[r2SCAN on HSE06 geometries] monoclinic HfO2 [P21/c], N on O's site next to Ta on Hf's site, charge +1, spin 1/2, on the O site with 3 Hf at a mean 2.08 Å, about C1 symmetry, nucleus: O with 3 Hf at 2.05 to 2.13 Å, 2.79 Å from the atom with the most spin (remark: this charge is never the stable one): ∫(ρ↑ − ρ↓) dV over the atom's Voronoi cell = 0.029 electrons
[r2SCAN on HSE06 geometries] 4H-carborundum, Re at the Si position (Re_Si), 4H polytype, charge 0, spin 1/2, on the hexagonal site of Si, about Cs symmetry, nucleus: Si with 4 C at 1.86 to 1.89 Å, 3.11 Å from the atom with the most spin (remark: a mean over unlike nuclei or directions): ∫(ρ↑ − ρ↓) dV over the atom's Voronoi cell = 0.016 electrons
[DD-PBE0 on HSE06 geometries] diamond cubic elemental silicon, complex formed by a substitutional Te impurity and a substitutional Te impurity (Te_Si–Te_Si), charge +1, spin 1/2, about C3v symmetry, nucleus: Te with 3 Si at 2.56 to 2.57 Å, part of the defect, 2.56 Å from the atom with the most spin (remark: probably depends on the cell's size): ∫(ρ↑ − ρ↓) dV over the atom's Voronoi cell = 0.029 electrons
[PBEsol on HSE06 geometries] HfZrO4 [Pc], Al on Hf's site next to Y on Zr's site, polar orthorhombic phase, Hf and Zr in alternate (001) planes, charge -1, spin 1/2, about C1 symmetry, nucleus: Hf with 7 O at 2.03 to 2.28 Å, 4.63 Å from the atom with the most spin (remark: this charge is never the stable one): ∫(ρ↑ − ρ↓) dV over the atom's Voronoi cell = 0.001 electrons
[r2SCAN on HSE06 geometries] cubic diamond (carbon), complex formed by a substitutional O impurity and a substitutional Ge impurity (O_C–Ge_C), charge -1, spin 1/2, about C1 symmetry, nucleus: C with 1 O at 1.31 Å and 3 C at 1.50 to 1.53 Å, 3.03 Å from the atom with the most spin: ∫(ρ↑ − ρ↓) dV over the atom's Voronoi cell = 0.032 electrons
[DD-PBE0 on HSE06 geometries] baddeleyite (zirconium(IV) oxide), complex formed by Si at the Zr position and Nb at the Zr position (Si_Zr–Nb_Zr), charge -1, spin 1, about C1 symmetry, nucleus: Nb with 7 O at 2.15 to 2.30 Å, part of the defect and with the most spin: ∫(ρ↑ − ρ↓) dV over the atom's Voronoi cell = 1.479 electrons
[r2SCAN on HSE06 geometries] diamond-cubic germanium, complex formed by a substitutional Si impurity and a substitutional N impurity (Si_Ge–N_Ge), at the measured lattice, charge 0, spin 1/2, about Cs symmetry, nucleus: Ge with 4 Ge at 2.45 Å, 6.16 Å from the atom with the most spin: ∫(ρ↑ − ρ↓) dV over the atom's Voronoi cell = 0.021 electrons
[DD-PBE0 on HSE06 geometries] anatase titanium(IV) oxide, Mn at the Ti position (Mn_Ti), charge -2, spin 5/2, about D2d symmetry, nucleus: Mn with 6 O at 2.05 to 2.19 Å, part of the defect and with the most spin: ∫(ρ↑ − ρ↓) dV over the atom's Voronoi cell = 4.470 electrons
[PBEsol on HSE06 geometries] α-quartz silicon(IV) oxide [P3_221], complex formed by Zr at the Si position and F at the O position (Zr_Si–F_O), charge 0, spin 1/2, about C1 symmetry, nucleus: Zr with 3 O at 1.92 to 1.95 Å and 1 F at 2.24 Å, part of the defect and with the most spin (remark: this charge is never the stable one): ∫(ρ↑ − ρ↓) dV over the atom's Voronoi cell = 0.452 electrons